First-principles data

r²SCAN run on ThGe2 (#141) finished: calculated energy band gap = 0.00 eV
DFT-LDA run on Si2GeN4 (#11), C replacing N (site 4 of 4), 1 in every 16 substituted finished: calculated largest E_g near the Fermi energy = 2.679 eV, calculated ε(lowest unoccupied) − ε(highest occupied) = 0.000 eV